Q: What does PBEsol give for Fe3NiB4 (Imm2) (+2.4% biaxial strain parallel to (010))?
A: The atomic volume is 8.0 A^3/atom.

Q: What does HSEsol give for Al8As5Sb3 (Cm)?
A: The theoretical direct gap Eg,dir is 1.340 eV.

Task: estimate the PBEsol result for Co3Ru3Ni2 (Pmm2).
Answer: enthalpy of formation 0.11 eV/atom

Task: estimate the PET-MAD-S 1.6 (machine-learned potential) result for Sn2GeSi (P3m1) (remark: without LO-TO splitting).
Answer: highest optical phonon frequency at Γ 336 1/cm

Task: estimate the PBE result for IrCo2Pt (C2/m).
Answer: theoretical electronic band gap 0.00 eV

Q: What does WC give for ZnSnS2 (R-3m)?
A: The lowest q = 0 optical phonon frequency ν_opt (minus sign if imaginary) is 48.22 1/cm.

Task: estimate the rev-vdW-DF2 result for PbZnBiCl (P-6m2) (+2% biaxial strain in the (0001) plane, other dimensions held) (remark: doubtful).
Answer: total energy per atom referenced to zero strain 4.197 meV atom⁻¹

Q: What does r²SCAN give for hcp Mg (P63/mmc) (-1.5% biaxial strain in the (10-10) plane)?
A: The lowest q = 0 optical phonon frequency ν_opt (minus sign if imaginary) is 139.9 1/cm.

Task: estimate the PBE+D3(BJ) result for ZnGeN2 (zinc germanium dinitride) (R3m) (using the ZnSiN2 cell parameters).
Answer: elastic stiffness constant C44 65.92 GPa

Q: What does r²SCAN give for Sr2Hf2O5Te (I422) (P = 6 GPa)?
A: The lattice parameter along the a axis is 5.757 Å, the unit-cell parameter c is 9.587 Å, the crystal density is 7.734 g/cm3, the mean nearest-neighbor separation is 2.310 Å, the distance from tellurium to the closest atom in its first coordination shell is 2.690 Å and the longest Te bond length in the first coordination shell is 3.167 Å.

Task: estimate the PBE result for MgZnO2 (P3m1) (P3m1 ordering, 50% unlike pairs).
Answer: atomic volume 12.3 A^3/atom

Task: estimate the r2SCAN+rVV10 result for ScGeBi3Se7 (P3m1) (+3.6% shear strain between [0001] and [11-20]).
Answer: total energy per atom referenced to zero strain 1.744 meV atom⁻¹ and shearing stress 0.545 GPa

Q: What does PET-OMAD-S+D3(BJ) (machine-learned potential) give for InGaAlN3 (P3m1) (remark: without LO-TO splitting)?
A: The highest optical phonon frequency at Γ is 797 1/cm.

Task: estimate the PBEsol result for a sheet of VTe2 (vanadium(IV) telluride) (using the CrTe2 cell parameters).
Answer: total magnetic moment per atom 0.29 μB per atom

Task: estimate the LDA result for InGa3S4 (P3m1).
Answer: atomic volume 21.5 A^3/atom

Task: estimate the PBE result for Ga5AlN6 (Cm) (-2.4% biaxial strain parallel to (001)).
Answer: theoretical direct gap Eg,dir 2.488 eV

Task: estimate the PBE result for Sr2ScTaO6 (C2/c) (remark: doubtful: it includes the strain energy of another functional's geometry).
Answer: enthalpy of formation -3.20 eV/atom

Q: What does PBEsol give for SnSi4C2Ge3 (Cm) (uniaxial [001] strain of -2%)?
A: The longest Si bond length in the first coordination shell is 2.070 Å and the mean strain normal to the load axis is 0.362 %.

Q: What does RPBE give for a sheet of TiSSe?
A: The DOS within ~0.2 eV of EF is 0.197 states/eV per atom.

Task: estimate the PBEsol result for PdCoNi2 (P-6m2).
Answer: enthalpy of formation 0.07 eV/atom

Q: What does HSE06 give for Cs4LiAgV2O8 (Cm)?
A: The theoretical electronic band gap is 4.68 eV.

Task: estimate the PBEsol result for PbSnSSe (R3m) (P = 1 GPa).
Answer: atomic volume 25.5 A^3/atom

Task: estimate the PET-OMat-S (machine-learned potential) result for CoMn (R-3m).
Answer: enthalpy of formation 0.06 eV/atom

Q: What does PBE0@PBE give for Ag2YInSe4 (I-4)?
A: The theoretical direct gap Eg,dir is 2.724 eV.